Computed values

| crystal | space group | functional | remark | hole effective mass (harmonic mean over directions) [mₑ] |
|---|---|---|---|---|
| As1 Br1 Mg1 Te2 | C2/m | r2SCAN meta-GGA | - | 0.420 |
| Cd1 Mg1 O4 Zn2 | I-4m2 | r2SCAN+D3(BJ) | doubtful | 0.687 |
| In2 S5 Sb2 Te1 | Cm | r2SCAN+D3(BJ)-ATM | doubtful | 0.670 |
| Br2 Cl2 Cs2 Pb1 | I4/mmm | MS-PBEl | - | 0.404 |